{"formula": "ZrNbSe", "sg": "P4/nmm", "xc": "DFT (r2SCAN)", "shear modulus G [GPa]": 38.8, "Young's modulus (Y) [GPa]": 96}